rev-vdW-DF2 run on the reaction CHNH2* → NH2* + CH* on Al/Cu-terminated η2-CuAl(001) (axes b < c < a) finished: C-N distance in the transition state (breaking bond) = 2.47 Å, magnitude of the transition state's imaginary frequency (rigid slab) = 269 cm-1, net Bader charge on the adsorbate in the transition state = -1.89 e, zero-point correction to the forward barrier = -0.15 eV
rev-vdW-DF2 run on CH2CHCHN(CH2)CH2(ads) → CH2NCH2(ads) + CH2CHCH(ads) on NiSi2(111) (Si termination, O precoverage 7.8 nm⁻²), 1.15 nm² surface supercell (remark: the layer has a lower arrangement that the search missed; the surface itself rearranges; counts from the reactant's rearranged layer; the search may have missed a lower arrangement of the layer; may include a further rebuilding of the surface) finished: C-N distance in the transition state (breaking bond) = 1.89 Å, magnitude of the transition state's imaginary frequency (rigid slab) = 379 cm-1, net Bader charge on the adsorbate in the transition state = -2.29 e, zero-point correction to the forward barrier = -0.16 eV